r2SCAN+rVV10//rev-vdW-DF2 gives the reaction HCOOH* → CHOH* + O* on Ru(0001) precovered with 2.9 tmm per nm² (1.02 nm² cell, tmm: trimethylenemethane) (remark: the same calculation in rev-vdW-DF2 missed its lab check on clean surfaces' barriers; the barrier may be too high, as the path starts above the reactants' lowest state) a forward activation barrier from the adsorbed reactant of 1.28 eV, an apparent activation energy relative to the gas-phase reactant of 0.42 eV and an E_TS(covered) − E_TS(clean), both relative to the gas phase of 0.88 eV.